crystal & symmetry & system & theory & work function [eV] \\
\hline
Ir3Ge7 & Im-3m & (110) surface & r2SCAN & 4.46 \\
CaRh2P2 & I4/mmm & (105) surface & r2SCAN & 3.54 \\
L12 PdCu3 & Pm-3m & (211) surface & r2SCAN & 4.60 \\
BiSn2Rh3 & P6/mmm, no. 191 & (10-10) face & r2SCAN & 4.15 \\
beta-V2N & P-31m, no. 162 & (10-11) face & r2SCAN & 3.38 \\
CuPt3O4 & Cmmm & (101) surface & r2SCAN+rVV10 & 5.82 \\
CuNiSi & P63/mmc, no. 194 & (10-13) face, without spin polarization & r2SCAN & 4.81 \\
Be4NbSc3Si4 & P-3m1, no. 164 & (10-14) face & r2SCAN & 4.20 \\
PtGe2 & Pnnm, no. 58 & (100) face & r2SCAN & 4.65 \\
VRh3 & Pm-3m & (211) surface & r2SCAN & 4.56 \\
TiTlS2 & P63/mmc, no. 194 & (0001) face & r2SCAN & 2.88 \\
RhCoP & F-43m, no. 216 & (110) face, without spin polarization & r2SCAN & 4.74 \\
Y3C2 & P-3m1, no. 164 & (0001) face & r2SCAN+D4 & 3.59 \\
YCa3O4 & I4/mmm, no. 139 & (105) face & r2SCAN & 2.97 \\
ZrHf3B4N & Pmmm, no. 47 & (110) face & PBEsol & 3.70 \\
Mg2Rh3Sb & R-3m & (11-26) surface & PBEsol & 4.34 \\